According to DFT (r2SCAN), Mg4Li3Ge (space group R-3m) (in the unit cell of Mg4Ag3Ge) has an average nearest-neighbor distance ⟨d_NN⟩ of 2.839 Å and a mean distance between the Li site and its first-shell neighbors of 3.011 Å.
According to DFT (r2SCAN), Sr3In2O6 (space group I4/mmm) ((001) in-plane biaxial strain of +0.75%) has a unit-cell parameter a of 4.157 Å, a c of 20.33 Å, a calculated density of 5.562 g/cm^3, an average nearest-neighbor distance ⟨d_NN⟩ of 2.190 Å, a minimum distance from O to its nearest neighbors of 2.066 Å and a largest O–ligand distance in the first coordination shell of 2.115 Å.
At the HLE17 level, ZrTeHI (space group R3m) shows a computed smallest valence-to-conduction band gap at the same k-point of 1.853 eV.
At the rev-vdW-DF2 level, HfSn2S3Se3 (space group R3) shows an E_form of -0.7 eV/atom.
According to DFT (r2SCAN), LiSr2AgO4 (space group P4/mmm) has a volume per atom of 14 A^3/atom.
At the SCAN level, Ta5Sb (space group P2/m) (remark: doubtful: it includes the strain energy of another functional's geometry) shows an E_form of -0.1 eV/atom.
At the DFT (r2SCAN) level, MnNi2Ga3 (space group P4/mmm) (in the unit cell of MnNi2Al3) shows a magnetic moment per atom of 0.0 μB/atom.
At the PET-OMat-S (machine-learned potential) level, Mn3ZnSeTe3 (space group P3m1) shows a B_0 of 39 GPa.